formula & symmetry & method & result \\
\hline
orthorhombic Mn₂Rh₃Sn & Cmmm, No. 65 & r2SCAN meta-GGA & tin 5p occupation number per atom 2.7; centre of gravity of the occupied Sn 5p states with respect to the Fermi energy -4.34 eV \\
monoclinic CsC₄O₃SF₉ & P2₁, No. 4 & r²SCAN+rVV10 & sulfur 3p occupation number per atom 1.6; normalized first moment of the occupied S 3p projected density of states about the VBM -6.08 eV; fluorine 2p occupation number per atom 5.2; normalized first moment of the occupied F 2p projected density of states about the VBM -5.45 eV \\